Simulation summary

PET-MAD-S 1.6 (machine-learned potential) run on Zr2GaAl3 (R-3m) finished: bulk modulus B0 = 111 GPa
PET-MAD-S 1.6 (machine-learned potential) run on BaAg2AuZn (I4mm) finished: bulk modulus B0 = 56 GPa
PBEsol run on MgAuZn2 (I4/mmm) finished: bulk modulus B0 = 96 GPa
MACE-MPA-0 (machine-learned potential) run on Hf2CuAs4 (P-4m2) finished: bulk modulus B0 = 121 GPa
PBEsol run on MgScCu (Cmcm) finished: bulk modulus B0 = 74 GPa
r2SCAN+rVV10 run on CuCN2 (P21/c) finished: bulk modulus B0 = 105 GPa
PBEsol run on P2SSe2 (Immm) finished: bulk modulus B0 = 69 GPa
PET-OMAD-S (machine-learned potential) run on Ca4Ir2PdPtZn2 (Cm) finished: bulk modulus B0 = 88 GPa
MACE-MPA-0 (machine-learned potential) run on Ti3Ru2Ga (P4/mmm) finished: bulk modulus B0 = 156 GPa
PET-MAD-S 1.6 (machine-learned potential) run on Cd2SnS2Te (P3m1) finished: bulk modulus B0 = 56 GPa
HSE06 run on TaVPd2Si4 (P4/mmm) finished: bulk modulus B0 = 190 GPa
MACE-MPA-0 (machine-learned potential) run on Pd3Sn4 (C2/m) finished: bulk modulus B0 = 85 GPa
HISS run on Al4PN3 (Pm-3m) finished: bulk modulus B0 = 216 GPa
AM05 run on NaMgRhH6 (F-43m) finished: bulk modulus B0 = 52 GPa
PBEsol run on La2Ni2Sn (Immm) finished: bulk modulus B0 = 82 GPa
MACE-MPA-0 (machine-learned potential) run on Cd3ZnTe2S2 (Pmm2) finished: bulk modulus B0 = 44 GPa